hydroxylated monoclinic HfO2(-111), with 2.3 terminal OH and 2.3 bridging OH per nm², C atom (bonded to 3 H and N; one of 4 alike) of intact adsorbed Mo(NtBu)2(NMe2)2, coverage 0.57 per nm² by r2SCAN+rVV10 → minimum C–H bond length 1.08 Å, maximum bond distance r_max(C–H) 1.10 Å, C–N bond length 1.46 Å, vertical distance above the highest heavy atom of the adsorbate-free surface 1.2 Å